First-principles data

Calculations on As on Ga's site near the interface of Al2O3 on As-terminated GaAs(001) (8.1 Å into the GaAs from interface 2, the lower As-terminated (001) face of GaAs against Al2O3, at a site bonded to 4 As) with TASK (remark: one site in one model; the same calculation in HSE06 missed its lab check) yield a trap energy ET − EV for the +2/+1 transition, with respect to the GaAs valence band of 0.28 eV and a trap energy ET − EV for the +1/0 transition, with respect to the GaAs valence band of 0.68 eV.